Within r2SCAN, MgFe22B6 (Fm-3m, no. 225) is found to have a first-neighbor distance r(Fe–B) of 2.13 Å, a Fe–Fe nearest-neighbor distance of 2.34 Å and a first-neighbor distance r(Mg–Fe) of 2.62 Å. Within r2SCAN, HfZrPdZn (P4mm, no. 99) is found to have a first-neighbor distance r(Hf–Pd) of 2.78 Å, a first-neighbor distance r(Hf–Zn) of 2.85 Å and a first-neighbor distance r(Zr–Zn) of 2.89 Å. Within r2SCAN, Yb2CoH5 (I4mm, no. 107) is found to have a first-neighbor distance r(Co–H) of 1.58 Å and a first-neighbor distance r(Yb–H) of 2.42 Å. Cr3RuRh4 (I4/mmm, no. 139) was studied in r2SCAN, where its first-neighbor distance r(Cr–Rh) equals 2.67 Å and its first-neighbor distance r(Ru–Rh) equals 2.67 Å.